First-principles data

We ran HSE06 hybrid DFT on vacant O site in low-density amorphous InGaZnO4 (mass density 5.53 g/cm³) (mean over 5 sites with 2 In + 1 Ga around the O site) (remark: a learned potential made the glass; probably too shallow; leaves out levels buried in the valence band; some of its traps are shallow in r2SCAN, and may ionise in a larger cell) and found that its filled Kohn-Sham defect level relative to the conduction band minimum, charge 0 is -1.64 eV.